According to DFT-HSE06, GaLiMg2S4 in I-42m, tetragonal has an effective mass of electrons of 0.30 m₀.
According to mBJ, C5PbSi4 in I-4, tetragonal (remark: doubtful) has an effective mass of electrons of 0.37 m₀.